r²SCAN+rVV10 predicts that the band of the antisymmetric Si-C stretch of CH3 bonded to Si (mixed with the rock of CH3 bonded to Si; the lower in wavenumber of 2 such; one mode per cell) at the reacting site after the step N-H* + SiMe3(NMe2) → N-SiMe2(NMe2)* + CH4 on β-Si3N4(0001) covered with NH2 (6.0 nm⁻²) and NH (6.0 nm⁻²) (lateral cell size 1.5 nm²) (remark: such values missed their lab check in r2SCAN+rVV10; the product may have lower forms) has a harm. freq. of 675 cm-1 and a harmonic frequency with H replaced by D of 542 cm-1.
r²SCAN gives Sb_i diffusion in Ni2Si (Pnma) (short axis b, intermediate axis a, long axis c) (remark: not checked against measurements; the whole cell distorts, so it may depend on the cell's size) an E_m along [010] of 2.09 eV, a migration energy for three-dimensional diffusion of 2.28 eV and a dissolution energy of Sb at the rate-limiting saddle point (reference: bulk antimony) of 7.74 eV.
r²SCAN gives an O atom (bonded to 2 Ga and 1 Zn; 3.96 Å from the defect) at interstitial H (charge +1; as a hydroxyl; nearest metals Zn at 2.4 Å, Ga at 2.4 Å, Zn at 2.4 Å, Ga at 2.6 Å and Zn at 3.0 Å) in amorphous gallium-zinc oxide (1:1 Ga:Zn) (remark: not checked against measurements; a learned potential made the glass; without the cell's charged background, about 0.2 eV higher per unit of positive charge; with the core hole its sign may differ) an initial-state O 1s core-level shift (CLS) from the mean O binding energy in the defect-free film of 0.01 eV and an O 1s binding energy shift in the initial-state approximation, relative to the same atom without the defect of 0.07 eV.
HSE06 gives beryllium at the gallium position (Be_Ga) in 3C-GaP a distance between Be and its nearest neighbor P in the -1 charge state of 2.21 Å and an off-center displacement of Be (charge state -1) of 0.04 Å.
rev-vdW-DF2 gives an ordered monolayer of the thiol C4H10S (R-SH → RS* + H*, R = butyl, H* on a surface anion) on clean GaN(10-10) (coverage 3.04 molecules nm⁻², 1 per surface cell) (remark: not checked against measurements) a per-molecule reaction energy ΔE_r (from the uncoated surface and gaseous reactant, ΔE_r < 0 favorable) of -3.00 eV and a monolayer formation energy per unit area from the uncoated surface and the gas (negative if favourable) of -9.1 eV/nm².
r²SCAN predicts that a carbon–tungsten defect pair (C_O–W_In) in bixbyite In2O3 (defect charge +3, In site with CN = 6, host d(In–O) = 2.13–2.23 Å) has a Bader charge of one O atom 3.7 Å from the defect center of -1.27 e, a Bader charge of one O atom 3.8 Å from the defect center of -1.27 e, a mean Bader charge per atom for 2 In atoms lying 3.8 Å from the defect center of 1.94 e, a Bader charge of one O atom 3.9 Å from the defect center of -1.27 e and a Bader charge of one In atom 4.1 Å from the defect center of 1.93 e.
r²SCAN ΔSCF gives an O atom (neighbours Ga at 1.86 Å (which has 4 O), In at 2.09 Å (5 O), In at 2.12 Å (6 O)) in amorphous indium-gallium oxide (1:1 In:Ga) (no defects, quench #8) (remark: not checked against measurements; a learned potential made the glass) an O 1s core-level shift (CLS) from the mean O binding energy in the pristine film of 0.04 eV.
RPBE on r²SCAN geometries predicts that gallium at the tantalum position (Ga_Ta) in TaN (P-6m2) (Δμ_i ≤ 0 and vacancy E_f ≥ 0 as the only bounds on the rich limits, no limits from other compounds) (remark: not checked against measurements) has a dissolution energy of Ga from bulk Ga (Ta-rich) of 3.79 eV and a dissolution energy of Ga from bulk Ga (N-rich) of 1.90 eV.
r²SCAN gives Si at the Σ11 (113)[1-10] symmetric tilt grain boundary in bcc W (substituting for W 2.2 Å from the boundary plane, one solute atom per 1.00 nm²) (remark: this method missed its lab check) a dopant or impurity segregation energy, bulk W substitutional site as zero (negative if trapped) of -0.77 eV.
r²SCAN predicts that a Ga atom (bonded to 6 O; 3.94 Å from the defect) at interstitial H (charge -1; as H on metal; nearest metals Ga at 1.7 Å, Ga at 1.8 Å, Ga at 2.6 Å, Ga at 2.9 Å and Ga at 3.2 Å) in amorphous Ga2O3 (remark: such values missed their lab check; a learned potential made the glass; usually not the lowest form at this charge) has a ⁷¹Ga quadrupolar coupling constant C_Q of -20.9 MHz and a quadrupole asymmetry parameter η of 0.81.
r²SCAN predicts that an O atom (bonded to 1 Ga and 2 Zn; 3.29 Å from the defect) at an O vacancy holding one H (charge -1; as H on metal; the missing O was bonded to 4 Zn; nearest metals Zn at 1.7 Å, Zn at 2.0 Å, Zn at 2.3 Å, Zn at 2.7 Å and Zn at 3.3 Å) in amorphous gallium-zinc oxide (1:2 Ga:Zn) (remark: not checked against measurements; a learned potential made the glass; it may ionize in a larger cell; metals trap two of the electrons, and in HSE06 such forms are almost never as stable as charge +1; includes a lasting rearrangement of the glass; without the cell's charged background, about 0.2 eV higher per unit of positive charge; with the core hole its sign may differ) has an initial-state O 1s core-level shift (CLS) from the mean O binding energy in the defect-free film of -0.02 eV and an O 1s binding energy shift in the initial-state approximation, relative to the same atom without the defect of -0.23 eV.
PBE0-D3(BJ)/SMD//B3LYP-D4 gives the aqueous oxidation of the Si-Si bond of Si(OH)2-Si on an edge of a ten-atom cage cut from silicon and capped with H, as on a (100) face (a cluster model of silicon) by H2O2 with HF (3 further explicit waters, etchant at 1 mol/L, its parts already together, multistep oxidation) (remark: this method missed its lab check) a free energy of activation ΔG_act (25 °C, max. rise from reactants or any prior minimum) of 71.7 kJ mol⁻¹ and a log₁₀(k_TST/s⁻¹) per bond (25 °C, [preassociated etchant] = 1 M) of 0.2.
r²SCAN+rVV10//rev-vdW-DF2 predicts that the reaction Ir(C2H4)2(Cp)* + O* → Ir(C2H4)2* + cyclo[CH(O)CHCHCHCH]* on Ir(211) (remark: the same calculation in rev-vdW-DF2 missed its lab check; an adsorbate's ring lies on the surface, and has nearly left its metal; the barrier may be far too high, as the path may not begin at the reactant's lowest pose; only an estimate, as no saddle converged) has an activation barrier with respect to the separately adsorbed reactants of 2.62 eV.
DD-RSH-CAM predicts that nickel at the aluminum position (Ni_Al) in CuAu-ordered AlGaAs2 (atomically ordered alloy) has a distance between Ni and its nearest neighbor As in the 0 charge state of 2.46 Å, an off-center displacement of Ni (charge state 0) of 0.07 Å, a distance between Ni and its nearest neighbor As in the -1 charge state of 2.46 Å and an off-center displacement of Ni (charge state -1) of 0.09 Å.
r²SCAN predicts that an In atom (bonded to 6 O at 2.14 to 2.34 Å) in a-In–Ga–Zn–O with cation ratio In:Ga:Zn = 3:2:1 (no defects, quench #6) (remark: such values missed their lab check, which had only other elements; a learned potential made the glass) has a ¹¹⁵In NQCC (C_Q) of 143 MHz and a quadrupole asymmetry parameter η of 0.73.
LAK + Landauer transport predicts that Ni at the Σ5 [001] symmetric tilt grain boundary with (210) boundary plane in fcc Al (interstitial occupancy, solute areal density of 2.8×10¹⁴ cm⁻²) (remark: the same calculation in r2SCAN missed its lab check on pure metals' clean boundaries; may not be converged) has an impurity-induced excess boundary resistance (resistance × area) of 0.043 fΩ m², a specific resistance (resistance × area) of 0.492 fΩ m², an average reflection probability R of 40.5 % and a Landauer–Büttiker conductance per unit area of 0.8233 ×10¹⁵ S/m².